Simulation summary

When AgZrCl₇ (#2) is calculated with r²SCAN+rVV10, the volume per atom is 26.4 Å3/atom.